First-principles data

compound & theory & remark & result \\
\hline
P42/mnm RuO2(110) on Fm-3m TaN(100) & r²SCAN+rVV10 & - & work of separation 3.43 J m-2; shortest distance across the interface 2.03 Å; junction contact potential 2.33 eV \\
Pt (100)/Ca₄Al₆O₁₃ (100) interface & r²SCAN+rVV10 & this method failed a lab check: work of separation & work of separation 0.896 J m-2 \\